## Sc2AgGa in Fm-3m, Pb substituting for Ga, 1 in 8
DFT-HSE06 results
substitution energy E_sub: 0.48 eV